With r2SCAN+rVV10//rev-vdW-DF2, we obtain for dissociation of one N(CH3)2 ligand from adsorbed Mo((CH3)3CN)2(N(CH3)2)2, giving Mo((CH3)3CN)2(N(CH3)2)* and N(CH3)2*, on Mo(321) at a CO precoverage of 5.4 nm⁻² (1.67 nm² cell) (remark: the same calculation in rev-vdW-DF2 missed its lab check on clean surfaces' barriers; the barrier may be far too high, as the path may not begin at the reactant's lowest pose) an activation energy from the adsorbed reactant of 0.61 eV, a saddle-point energy with respect to the gaseous reactant of -3.16 eV and a transition-state destabilisation relative to the clean surface, both energies referenced to the gas (positive = less stable) of 2.02 eV.

With RPBE//rev-vdW-DF2, we obtain for SiHF2(a) → SiHF(a) + F(a) on the Ir(100) facet (remark: only an estimate, as no saddle converged; further bonds break past the saddle) an activation energy from the adsorbed reactant of 0.87 eV.

With RPBE//rev-vdW-DF2, we obtain for the reaction Rh(EtCp)(cod)* → Rh(cyclo[CH2CH2CHCHCH2CHCHCH])(EtCp)* + H* on Rh(211) precovered with 11.2 H per nm² (1.78 nm² cell, cod: 1,5-cyclooctadiene) (remark: an adsorbate's ring lies on the surface, and has nearly left its metal; the barrier may be too high, as the path starts above the reactants' lowest state; the reactant is unbound in this method, so this means little) an activation energy from the adsorbed reactant of 1.40 eV.

Calculations on Me-amd(ads) → CH3NC(CH3)NCH2(ads) + H(ads) on RuAl(110) with Al/Ru termination (Me-amd: N,N'-dimethylacetamidinate) with rev-vdW-DF2 (remark: this method missed its lab check) yield an activation energy from the adsorbed reactant of 0.50 eV.

With r2SCAN+rVV10//rev-vdW-DF2, we obtain for the reaction Ru(acac)3* → Ru(CH3C(O)CHC(CH2)O)(acac)2* + H* on Ru(0001) precovered with 5.0 CH3 per nm² (1.59 nm² cell, acac: acetylacetonate) (remark: the same calculation in rev-vdW-DF2 missed its lab check on clean surfaces' barriers) an activation energy from the adsorbed reactant of 0.19 eV and a transition-state destabilisation relative to the clean surface, both energies referenced to the gas (positive = less stable) of 2.31 eV.

With optB88-vdW//rev-vdW-DF2, we obtain for the reaction Ni(CH2CHCH2)(Cp)* → Ni(Cp)* + CH2CHCH2* on Al/Ni-terminated NiAl(110) precovered with 4.3 C2H5 per nm² (0.94 nm² cell) (remark: the same calculation in rev-vdW-DF2 missed its lab check on clean surfaces' barriers; the layer rearranges into a higher form than its reference, and a lower one may exist; DFT didn't follow the whole path) an activation energy from the adsorbed reactant of 1.87 eV and a saddle-point energy with respect to the gaseous reactant of 1.42 eV.

With RPBE//rev-vdW-DF2, we obtain for the reaction Al(CH3CH(CH2)CH3)* → Al* + CH3CH(CH2)CH3* on Al/Cu-terminated η2-CuAl(001) (axes b < c < a) (remark: the barrier may be too low, as DFT didn't follow the whole path) an activation energy from the adsorbed reactant of 0.62 eV.

With r2SCAN+rVV10//rev-vdW-DF2, we obtain for the elementary step Co(CH2CHCH2)(CO)3* → Co(CO)3* + CH2CHCH2* on CoSi2(110) with mixed Co/Si termination (remark: the same calculation in rev-vdW-DF2 missed its lab check; an adsorbed state has a lower form, perhaps behind a barrier; the path may rise further; only an estimate, as no saddle converged; further bonds break past the saddle) an activation energy from the adsorbed reactant of 0.14 eV.

Calculations on H transfer from adsorbed CH2NH2 to the Ni/Si-terminated NiSi(010) surface (unit cell with b < a < c) to give CHNH2* and H* with RPBE//rev-vdW-DF2 yield an activation energy from the adsorbed reactant of 1.31 eV.